DFT results

optB88-vdW//r2SCAN+rVV10 run on amorphous HfO2 with 6.7 OH/nm², inhibitor layer of CF3C2H4SH (bound by CF3C2H4SH + OH* → C3H4SF3* + H2O), 1.19 nm² of surface per supercell (remark: r2SCAN+rVV10 missed its lab check on layers' densities and losses; one patch of a glass that a learned potential made) finished: coverage at saturation, defined by site exhaustion or by further molecules gaining over 0.5 eV less than the first = 3.3 molecules per nm²
transition-state theory on HSE06-D3(BJ)//r2SCAN+rVV10 run on native cobalt oxide, modelled as wurtzite CoO(0001) with 5.7 bridging OH/nm², reaction O-H* + MoO2Cl2 → O-MoO2Cl* + HCl at a full inhibitor layer of aniline (bound by aniline + OH* → C6H6N* + H2O; 3.6 per nm²), less one molecule per cell,, 1.40 nm² supercell, gas pressure 10 Pa (remark: not checked against measurements; the reference layer relaxed to a lower form; with estimated vibrations) finished: decadic logarithm of the rate coefficient in s⁻¹ for reaction out of the adsorbed state at 400 °C = 2.9
transition-state theory on ωB97M-V//r2SCAN+rVV10 run on amorphous SiO2 with 4.1 OH/nm², reaction CCTBA → Co2(CO)5(C6H10)* + CO (CCTBA = dicobalt hexacarbonyl tert-butylacetylene) at a full inhibitor layer of (dimethylamino)trimethylsilane (bound by SiMe3(NMe2) + H* → SiC3H9* + C2H7N; 2.8 per nm²), less one molecule per cell,, 1.45 nm² supercell, gas pressure 10 Pa (remark: not checked against measurements; from a constrained structure, not a true saddle; its electronic state is in doubt; one patch of a glass that a learned potential made; the slab has a lower form; with estimated vibrations) finished: base-10 logarithm of the per-site net rate in s⁻¹ at 150 °C, assuming no competing reactions = -6.1, base-10 logarithm of the per-site net rate in s⁻¹ at 250 °C, assuming no competing reactions = -5.1, base-10 logarithm of the per-site net rate in s⁻¹ at 350 °C, assuming no competing reactions = -4.3
rev-vdW-DF2//r2SCAN+rVV10 run on clean (110) surface of tungsten, tetrakis(dimethylamido)hafnium adsorbed on a full inhibitor layer of acetone (bound by acetone → C3H5O* + ½ H2; 4.7 per nm²), less one molecule per cell,, 1.48 nm² of surface per supercell (remark: not checked against measurements) finished: energy of molecular adsorption, with negative values meaning bound = -0.79 eV
transition-state theory on optB88-vdW//r2SCAN+rVV10 run on clean (100) surface of TiN, reaction [C4H9S]* + Ru(acac)2(CO)2 → [C4H9S]Ru(acac)2(CO)* + CO (Ru(acac)2(CO)2 = bis(acetylacetonato)dicarbonylruthenium) at a full inhibitor layer of butanethiol (bound by BuSH → C4H9S* + ½ H2; 5.6 per nm²), less one molecule per cell,, 1.78 nm² supercell, gas pressure 10 Pa (remark: not checked against measurements; a higher saddle may lie on the way; a structure isn't fully relaxed; from a constrained structure, not a true saddle; its electronic state is in doubt; the products lie above the transition state; the reference layer relaxed to a lower form; with estimated vibrations) finished: Arrhenius activation energy at 250 °C, relative to the adsorbed state = 3.03 eV, decadic logarithm of the rate coefficient in s⁻¹ for reaction out of the adsorbed state at 250 °C = -19.5
optB88-vdW//r2SCAN+rVV10 run on clean (111) surface of copper, MoO2Cl2 adsorbed on a full inhibitor layer of acetic acid (bound by AcOH → C2H3O2* + ½ H2; 6.7 per nm²), less one molecule per cell,, 1.48 nm² of surface per supercell (remark: not checked against measurements; a small barrier may precede the bound state; the inhibitors move aside, over an unknown barrier) finished: energy of molecular adsorption, with negative values meaning bound = -1.18 eV
transition-state theory on optB88-vdW//r2SCAN+rVV10 run on uncovered cubic TaN(100) in a distorted form, tetrakis(dimethylamido)hafnium adsorbed on a full inhibitor layer of aniline (bound by aniline → C6H6N* + ½ H2; 3.9 per nm²), 1.54 nm² supercell, gas pressure 10 Pa (remark: not checked against measurements; its electronic state is in doubt; the ideal slab's distortion is peculiar to this cell; with estimated vibrations) finished: log10 of the equilibrium fractional coverage by the intact molecule at 250 °C, ignoring reactions = -6.8
transition-state theory on optB88-vdW//r2SCAN+rVV10 run on clean (10-10) surface of ruthenium, reaction Ru(EtCp)2 → C14H17Ru* + H* (by C-H scission; Ru(EtCp)2 = bis(ethylcyclopentadienyl)ruthenium) at a full inhibitor layer of aniline (bound by aniline → C6H6N* + ½ H2; 3.3 per nm²), 0.92 nm² supercell, gas pressure 10 Pa (remark: not checked against measurements; assumes that the H is carried off; crowded by its periodic images; its electronic state is in doubt; r2SCAN+rVV10's magnetism here may be an artefact; the inhibitors move aside, over an unknown barrier; with estimated vibrations) finished: base-10 logarithm of the per-site net rate in s⁻¹ at 150 °C, assuming no competing reactions = -8.8, base-10 logarithm of the per-site net rate in s⁻¹ at 250 °C, assuming no competing reactions = -7.1, base-10 logarithm of the per-site net rate in s⁻¹ at 350 °C, assuming no competing reactions = -6.1
transition-state theory on optB88-vdW//r2SCAN+rVV10 run on Si0.5Ge0.5(100) with Si-OH and Ge-H on every dimer, zigzagging between the two sides of the row, tetrakis(dimethylamido)hafnium adsorbed on a full inhibitor layer of (dimethylamino)trimethylsilane (bound by SiMe3(NMe2) + H* → SiC3H9* + C2H7N; 3.3 per nm²), less one molecule per cell,, 1.22 nm² supercell, gas pressure 10 Pa (remark: not checked against measurements; one random arrangement of the alloy; with estimated vibrations) finished: log10 of the equilibrium fractional coverage by the intact molecule at 250 °C, ignoring reactions = -5.9
transition-state theory on optB88-vdW//r2SCAN+rVV10 run on amorphous Si3N4 surface with 4.3 NH2 nm⁻² and 4.3 NH nm⁻², reaction N-H* + MoCl5 → N-MoCl4* + HCl at a full inhibitor layer of phenol (bound by phenol → C6H5O* + H*; 1.7 per nm²), 1.16 nm² supercell, gas pressure 10 Pa (remark: not checked against measurements; its edge-sharing tetrahedra may be unusually reactive; one patch of a glass that a learned potential made; the slab has a lower form; with estimated vibrations) finished: Arrhenius activation energy at 400 °C, relative to the adsorbed state = 1.02 eV, decadic logarithm of the rate coefficient in s⁻¹ for reaction out of the adsorbed state at 400 °C = 5.6, common logarithm of the rate coefficient for the reverse process (per second) at 400 °C = 9.1, log10 of the reaction probability at 400 °C = -1.1
transition-state theory on HSE06-D3(BJ)//r2SCAN+rVV10 run on amorphous MoO3 with 4.1 OH per nm² (a model of molybdenum's native oxide), carrying the product of MoOCl4 → MoOCl3* + Cl*, reaction MoOCl3* + H2 → MoHCl3(OH)*, 1.46 nm² supercell, gas pressure 10 Pa (remark: not checked against measurements; one patch of a glass that a learned potential made; the precursor's own reaction is doubtful; the product can fall back, so it assumes a further step that takes 1 s; with estimated vibrations) finished: base-10 logarithm of the per-site net rate in s⁻¹ at 150 °C, assuming no competing reactions = -25.0, base-10 logarithm of the per-site net rate in s⁻¹ at 250 °C, assuming no competing reactions = -22.0, base-10 logarithm of the per-site net rate in s⁻¹ at 350 °C, assuming no competing reactions = -20.4, base-10 logarithm of the per-site net rate in s⁻¹ at 450 °C, assuming no competing reactions = -19.2
transition-state theory on rev-vdW-DF2//r2SCAN+rVV10 run on clean (111) surface of iridium, MoO2Cl2 adsorbed on a full inhibitor layer of aniline (bound by aniline → aniline*; 1.3 per nm²), 1.59 nm² supercell, gas pressure 10 Pa (remark: not checked against measurements; with estimated vibrations) finished: log10 of the equilibrium fractional coverage by the intact molecule at 400 °C, ignoring reactions = 0.0
transition-state theory on rev-vdW-DF2//r2SCAN+rVV10 run on clean (0001) surface of cobalt, reaction Ru(EtCp)(NC4H4) → C11H12NRu* + H* (by C-H scission; Ru(EtCp)(NC4H4) = (ethylcyclopentadienyl)(pyrrolyl)ruthenium), 0.84 nm² supercell, gas pressure 10 Pa (remark: this method missed its lab check on sticking probabilities; a higher saddle may lie on the way; assumes that the H is carried off; crowded by its periodic images; the adsorbed molecule has a nearly broken bond) finished: base-10 logarithm of the per-site net rate in s⁻¹ at 150 °C, assuming no competing reactions = -0.7, base-10 logarithm of the per-site net rate in s⁻¹ at 250 °C, assuming no competing reactions = 1.9, base-10 logarithm of the per-site net rate in s⁻¹ at 350 °C, assuming no competing reactions = 3.6
HSE06-D3(BJ)//r2SCAN+rVV10 run on amorphous Al2O3 with 7.2 OH per nm², reaction O-[C4H12NSi]* + WCl5 → O-WCl4* + [C4H12NSi]Cl at a full inhibitor layer of bis(dimethylamino)dimethylsilane (bound by SiMe2(NMe2)2 + H* → SiC4H12N* + C2H7N; 1.8 per nm²), 1.11 nm² cell (remark: not checked against measurements; from a constrained structure, not a true saddle; one patch of a glass that a learned potential made; the slab has a lower form; the true top may be higher) finished: transition-state level, with the zero of energy at the separated reactants = -0.73 eV
r2SCAN+rVV10 run on bare Mo(110), reaction MoF6 → MoF4* + F* + F* at a full inhibitor layer of butanethiol (bound by BuSH → C4H9S* + ½ H2; 5.9 per nm²), less one molecule per cell,, 1.54 nm² cell (remark: not checked against measurements; from a constrained structure, not a true saddle; the inhibitors move aside, over an unknown barrier) finished: transition-state level, with the zero of energy at the separated reactants = -2.74 eV
transition-state theory on rev-vdW-DF2//r2SCAN+rVV10 run on hydroxylated wz-ZnO(0001) slab with a bridging OH surface density of 5.6 nm⁻², reaction Ru(EtCp)2 → Ru(EtCp)* + EtCp* (Ru(EtCp)2 = bis(ethylcyclopentadienyl)ruthenium) at a full inhibitor layer of (dimethylamino)trimethylsilane (bound by SiMe3(NMe2) + H* → SiC3H9* + C2H7N; 2.8 per nm²), 1.44 nm² supercell, gas pressure 10 Pa (remark: not checked against measurements; from a constrained structure, not a true saddle; other bonds change too; the polar slab has an unscreened field; with estimated vibrations) finished: decadic logarithm of the rate coefficient in s⁻¹ for reaction out of the adsorbed state at 250 °C = -43.4
transition-state theory on rev-vdW-DF2//r2SCAN+rVV10 run on amorphous Si2N2O (1.7 NH2/nm², 3.4 OH/nm², 3.4 NH/nm²), reaction N-H* + Mo(PhEt)2 → N-Mo(PhEt)(PhEt·H)* (Mo(PhEt)2 = bis(ethylbenzene)molybdenum), 1.18 nm² supercell, gas pressure 10 Pa (remark: this method missed its lab check on sticking probabilities; a lower path may exist; crowded by its periodic images; its edge-sharing tetrahedra may be unusually reactive; one patch of a glass that a learned potential made; the product can fall back, so it assumes a further step that takes 1 s; the slab has a lower form; with estimated vibrations) finished: base-10 logarithm of the per-site net rate in s⁻¹ at 150 °C, assuming no competing reactions = -26.0, base-10 logarithm of the per-site net rate in s⁻¹ at 250 °C, assuming no competing reactions = -23.9, base-10 logarithm of the per-site net rate in s⁻¹ at 350 °C, assuming no competing reactions = -22.5, base-10 logarithm of the per-site net rate in s⁻¹ at 450 °C, assuming no competing reactions = -21.4
rev-vdW-DF2//r2SCAN+rVV10 run on hydroxylated monoclinic ZrO2(-111) with 4.5 bridging OH nm⁻², reaction Ru(acac)2(CO)2 → Ru(acac)2(CO)* + CO (Ru(acac)2(CO)2 = bis(acetylacetonato)dicarbonylruthenium), 1.33 nm² of surface per supercell (remark: r2SCAN+rVV10 missed its lab check on barriers) finished: transition-state level, with the zero of energy at the separated reactants = 0.99 eV
optB88-vdW//r2SCAN+rVV10 run on bare W-terminated WC(0001), tetrakis(dimethylamido)hafnium adsorbed on a full inhibitor layer of aniline (bound by aniline → C6H6N* + ½ H2; 3.4 per nm²), 0.88 nm² of surface per supercell (remark: not checked against measurements; crowded by its periodic images; the layer has a lower form) finished: energy of molecular adsorption, with negative values meaning bound = -1.23 eV
r2SCAN+rVV10 run on disordered RuO2 layer on Ru(0001), with 3.8 OH per nm² (a model of ruthenium's native oxide), carrying the product of O-H* + MoOF4 → O-MoOF3* + HF, reaction MoOF3* + H2 → MoHOF2* + HF, 1.57 nm² of surface per supercell (remark: one patch of a glass that a learned potential made) finished: dTS(H–F) of the bond formed in the reaction = 1.10 Å, dTS(Mo–H) of the bond formed in the reaction = 1.91 Å, H-H distance at the transition state, for a bond that the reaction breaks = 1.07 Å, Mo–F separation at the saddle point for the bond that breaks = 2.46 Å, lower bound for the imaginary normal-mode frequency of the first-order saddle point = 392 1/cm, ZPE(TS) − ZPE(separated reactants) = 0.10 eV
transition-state theory on optB88-vdW//r2SCAN+rVV10 run on bare Pt(111), reaction C4H7O* + H2O → butanal + OH* at a full inhibitor layer of butanal (bound by butanal → C4H7O* + ½ H2; 5.4 per nm²), 1.67 nm² cell, gas at 10 Pa (remark: r2SCAN+rVV10 missed its lab check on layers' densities and losses; other bonds change too) finished: activation energy from the local Arrhenius slope for gaseous product desorption at 250 °C = 0.96 eV, log10 of the rate coefficient for desorption of the gaseous product in s⁻¹ at 250 °C = 8.4
r2SCAN+rVV10 run on pristine NiSi(010) in the Pnma setting, where b is the smallest lattice parameter, reaction Hf(NEtMe)4 → HfC9H24N3* + C3H8N* (Hf(NEtMe)4 = tetrakis(ethylmethylamido)hafnium), 2.26 nm² of surface per supercell (remark: the slab has a lower form) finished: length of the new N-Si bond in the product (shortest of 3) = 1.78 Å, length of the new N-Si bond in the product (longest of 3) = 1.90 Å
transition-state theory on rev-vdW-DF2//r2SCAN+rVV10 run on hydroxylated h-La2O3(0001) with 10.0 OH nm⁻², tricarbonyl(trimethylenemethane)ruthenium adsorbed on a full inhibitor layer of butanethiol (bound by BuSH + OH* → C4H9S* + H2O; 5.8 per nm²), less one molecule per cell,, 1.20 nm² supercell, gas pressure 10 Pa (remark: not checked against measurements; the slab has a lower form; the surface has many forms, and lower ones may exist; with estimated vibrations) finished: log10 of the equilibrium fractional coverage by the intact molecule at 250 °C, ignoring reactions = -8.9
HSE06-D3(BJ)//r2SCAN+rVV10 run on amorphous Ta2O5 at 4.7 OH·nm⁻² bearing the O-Ru(EtCp)* species left when Ru(EtCp)(dmpd) reacts with O-H* and loses its dmpd ligand as Hdmpd, reaction Ru(EtCp)* + H2 → RuH* + EtCpH, 1.27 nm² of surface per supercell (remark: not checked against measurements; a bond of the adsorbed molecule is much longer than in the gas; from a constrained structure, not a true saddle; one patch of a glass that a learned potential made; the precursor's own reaction is doubtful; the slab has a lower form) finished: reaction barrier from the adsorbed state = 0.83 eV
transition-state theory on rev-vdW-DF2//r2SCAN+rVV10 run on Si(100)-(2×1), with one H on each dimer atom, carrying the product of Si-H* + Ru(cymene)(chd) → Si-Ru(cymene)(chd·H)*, H2 adsorbed, 1.18 nm² supercell, gas pressure 10 Pa (remark: not checked against measurements; the precursor's own reaction is doubtful) finished: log10 of the equilibrium fractional coverage by the intact molecule at 250 °C, ignoring reactions = -6.8